First-principles data

Crystal & Space group & Case & Theory & Remark & Result \\
\hline
CsTiO$_{6}$Cl & P312 & - & GW (G0W0@PBE) & - & theoretical VBM–CBM gap 3.18 eV \\
Mg$_{3}$Hf$_{2}$TiIr$_{3}$Al$_{3}$ & Imm2 & biaxially strained by +1.5% in the (001) plane, cell otherwise fixed & DFT-r2SCAN & - & lowest zone-centre optic mode frequency (negative when imaginary) 78.41 cm^-1; mean electronic dielectric constant ε$_{∞}$ 17.71; static refractive index n(0) averaged over directions 4.208 \\
NiIr$_{3}$Co$_{4}$ & C222 & - & DFT-r2SCAN & - & volume per atom 12.3 Å³/atom \\
BiGaSb$_{2}$S$_{6}$ & R3m & - & rVV10 & without LO-TO splitting & maximum zone-center phonon frequency (no LO-TO splitting) 277 cm^-1 \\